{"compound": "Y3FeAl3Si2", "space_group": "P-62m", "method": "PBEsol, quasi-harmonic to first order", "orientationally averaged linear TEC α at room temperature (GGA-PBEsol) [×10⁻⁶ K⁻¹]": 10.0, "DFT-PBEsol average linear TEC in the range 300–1000 K [×10⁻⁶ K⁻¹]": 10.7, "thermodynamic Gruneisen parameter γ_th from PBEsol at room temperature": 1.41, "PBEsol temperature derivative of pressure at constant volume at room temperature [MPa/K]": 2.89}